DFT results

Calculations on an Au dopant on a Pd site in A15 Ti3Pd (substitution level 1/8) with optPBE-vdW yield a ΔE_sub of -0.09 eV.

With DFT-PBEsol, we obtain for a Sn dopant on a Bi site (site 2 of 2) in Bi2 La1 O6 Sc1 [R3] (substitution level 1/6) a ΔE_sub of 0.24 eV.

With r²SCAN+rVV10, we obtain for Ru substituting for Mg (4-fold site) in Mg3BN3 [P63/mmc] (1 in 18) (remark: doubtful: the run may have ended in a false, metastable or unconverged electronic or spin state) a ΔE_sub of 5.53 eV.

With DFT-r2SCAN, we obtain for a Si dopant on an Al site (site 2 of 3) in Al1 In1 N2 [Cm] (substitution level 1/8) a ΔE_sub of 1.96 eV.

With OFR2, we obtain for Zn substituting for Co in ZrIrCo4 [F-43m] (1 in 16) (remark: doubtful: it includes the strain energy of another functional's geometry) a ΔE_sub of -0.05 eV.

Calculations on an Ag dopant on a Rh site (site 2 of 2) in Hf1 Rh6 Sb1 [P4/mmm] (substitution level 1/24) with SevenNet-l3i5 (machine-learned potential) yield a ΔE_sub of 0.55 eV.

With DFT-HSE06, we obtain for a Co dopant on a Ga site in Ga1 O4 Zn3 [I-42m] (substitution level 1/4) a ΔE_sub of -0.89 eV.

With DFT-HSE06, we obtain for a Mn dopant on a Fe site (site 2 of 5) in B4 Co1 Fe7 [Amm2] (substitution level 1/21) a ΔE_sub of 0.37 eV.

Calculations on an O dopant on a N site in Au1 Co1 N1 Ni2 [P2/m] (substitution level 1/6) with DFT-r2SCAN yield a ΔE_sub of -1.10 eV.

With MACE-MPA-0 (machine-learned potential), we obtain for a vanadium dopant on an Al site in C11b Cr2Al [I4/mmm] (substitution level 1/9) a ΔE_sub of 0.27 eV.

With DFT-HSE06, we obtain for V substituting for In (6-fold site) in Pd2In3 [P-3m1] (1 in 18) (remark: doubtful: it includes the strain energy of another functional's geometry) a ΔE_sub of 0.63 eV.

With SOGGA11, we obtain for a S dopant on a N site (site 3 of 3) in C2 N3 Ti4 V1 [R3m] (substitution level 1/12) (remark: doubtful: it includes the strain energy of another functional's geometry) a ΔE_sub of 1.68 eV.

Calculations on a Cd dopant on a Zn site in Mg3 Pd2 Pt1 Zn3 [P-62m] (substitution level 1/9) with DFT-PBEsol yield a ΔE_sub of 0.09 eV.

Calculations on a La dopant on a Sr site (site 2 of 2) in As4 Cu4 Sr3 [P-3m1] (substitution level 1/9) with DFT-PBEsol yield a ΔE_sub of -0.77 eV.

Calculations on a Te dopant on a Br site in Br1 Cs2 Hf1 I5 [I4mm] (substitution level 1/4) with DFT-r2SCAN yield a ΔE_sub of 2.84 eV.

Calculations on an Au dopant on a Hg site (site 1 of 4) in Cd1 Hg4 Te8 Zn3 [Cm] (substitution level 1/12) with DFT-HSE06 (remark: doubtful: it includes the strain energy of another functional's geometry) yield a ΔE_sub of 0.81 eV.

With DFT-PBEsol, we obtain for an Au dopant on a Si site in monoclinic Pt3Si (substitution level 1/8) a ΔE_sub of 3.13 eV.

Calculations on a Cd dopant on a Zn site (site 1 of 2) in Mg1 Te3 Zn2 [P2_1] (substitution level 1/8) with DFT-PBEsol yield a ΔE_sub of 0.07 eV.

Calculations on a Te dopant on a Bi site (site 2 of 2) in Bi1 O3 Sr1 [C2/c] (substitution level 1/8) with DFT-PBEsol yield a ΔE_sub of -0.93 eV.

Calculations on As substituting for Se (site 2 of 4) in Ta2WSe4Te2 [P3m1] (1 in 16) with r²SCAN+SOC (remark: doubtful: it includes the strain energy of another functional's geometry) yield a ΔE_sub of 1.63 eV.

With DFT-PBEsol, we obtain for In substituting for Al (site 1 of 2) in IrAl3 [Pnma] (1 in 24) a ΔE_sub of 0.75 eV.

Calculations on a B dopant on a P site (3-fold site) in Ba3 Cu4 P4 [P-3m1] (substitution level 1/12) with r²SCAN+SOC yield a ΔE_sub of 4.09 eV.

Calculations on a Co dopant on a Cr site in C2 Cr1 Sc2 [C2/m] (substitution level 1/6) with DFT-PBEsol yield a ΔE_sub of -0.12 eV.

With DFT-HSE06, we obtain for an I dopant on a Se site (site 2 of 3) in Mg1 Se5 Sn4 [C2/m] (substitution level 1/15) (remark: doubtful: the cells may differ in a second way, such as a distortion that only some of them made, so their differences needn't come from the stated change) a ΔE_sub of 0.88 eV.